Computed values

Q: What does DFT (r2SCAN) give for Ca2LaTaO6 (space group R-3)?
A: The C13 is 75.16 GPa, the C33 is 198.2 GPa, the C44 is 59.28 GPa, the VRH Poisson's ratio is 0.295, the polycrystalline longitudinal elastic wave velocity vl is 6.231 km/s and the polycrystalline transverse sound velocity is 3.362 km/s.

Q: What does PET-OMat-S (machine-learned potential) give for Al5N2As3 (space group R3m)?
A: The E_f is -0.46 eV per atom.

Task: estimate the r²SCANh result for C7H5NO5 (space group P-1) ((001) in-plane biaxial strain of -0.75%).
Answer: calculated minimum vertical band gap 3.437 eV

Q: What does hybrid DFT (HSE06) give for Ba2UP2O10 (space group C2/m) (remark: doubtful)?
A: The orientationally averaged effective hole mass (harmonic average) is 2.813 m_0.

Q: What does r²SCAN+D3(BJ)+SOC give for BiAs7Se12 (space group Pm) (remark: doubtful: it includes the strain energy of another functional's geometry)?
A: The E_f is -0.12 eV per atom.

Task: estimate the DFT-PBEsol result for ZnNi3S4 (space group P-43m).
Answer: atomic volume 15.7 Å³ per atom

Task: estimate the DFT (r2SCAN) result for NiAg2Mn2O6 (space group R3) (remark: doubtful: it includes the strain energy of another functional's geometry).
Answer: E_f -1.38 eV per atom

Task: estimate the DFT-PBEsol result for IrCoRhAl4 (space group Amm2) ((001) in-plane biaxial strain of -1%).
Answer: atomic volume 13.8 Å³ per atom

Task: estimate the DFT (r2SCAN) result for FeCo4Pt (space group P6/mmm) (shear strain of +1.5% between the [0001] and [11-20] directions).
Answer: spin polarization P close to the Fermi level -64.39 %, maximum local spin moment 3.064 μ_B, total energy per atom referenced to zero strain 0.094 meV/atom and τ_shear 0.156 GPa

Task: estimate the MACE-MPA-0 (machine-learned potential) result for Co3Ir4 (space group I4/mmm).
Answer: lowest optical phonon frequency at Γ (imaginary shown as negative) 65.28 cm^-1

Task: estimate the DFT (r2SCAN) result for dolomite CaMgC2O6 (space group R-3).
Answer: unit-cell parameter a 4.810 angstrom, c lattice constant 15.94 angstrom, ρ 2.877 g cm⁻³, average distance from each atom to its closest neighbor 1.474 angstrom, shortest bond length from Ca to its first coordination sphere 2.379 angstrom and maximum distance from Ca to its first-shell neighbors 2.379 angstrom
In experiments on it, a = 4.803, c = 15.984 Å (dolomite) and the density is 2.85 g/cm³ (dolomite, specific gravity).

Task: estimate the MACE-MPA-0 (machine-learned potential) result for La3ScAl5Ga6 (space group F222).
Answer: lowest optical phonon frequency at Γ (imaginary shown as negative) 53.55 cm^-1